Computed values

Ge2Au2Te5 (#156) was studied in r2SCAN meta-GGA, where its electronic DOS in a window of about ±0.4 eV centered on the Fermi energy equals 0.509 states/eV per atom.

Within DFT-LDA, LiNbO2 (#156) is found to have an electronic DOS in a window of about ±0.4 eV centered on the Fermi energy of 0.265 states/eV per atom.